Crystal & Case & Theory & Result \\
\hline
reaction H2* → 2 H* on Ru(0001) precovered with 1.3 dmpd per nm² & 1.59 nm² cell, dmpd: 2,4-dimethylpentadienyl & harmonic transition-state theory on RPBE//rev-vdW-DF2 & log₁₀ of the forward rate constant k$_{f}$ (s⁻¹) at 200 °C 11.8; log₁₀ of the forward rate constant k$_{f}$ (s⁻¹) at 300 °C 12.0; log₁₀ of the forward rate constant k$_{f}$ (s⁻¹) at 400 °C 12.1; log10 k$_{b}$ (s⁻¹ per site, unit coverages) at 300 °C 8.0; decadic logarithm of the reactive sticking coefficient at 300 °C in the absence of blocking by the layer -0.2 \\
the reaction CCCH(O)O* → HCOO* + C2* on Mo(321) & - & harmonic transition-state theory on RPBE//rev-vdW-DF2 & log₁₀ of the forward rate constant k$_{f}$ (s⁻¹) at 200 °C 10.4; log₁₀ of the forward rate constant k$_{f}$ (s⁻¹) at 300 °C 10.9; log₁₀ of the forward rate constant k$_{f}$ (s⁻¹) at 400 °C 11.3; log10 k$_{b}$ (s⁻¹ per site, unit coverages) at 300 °C 0.9 \\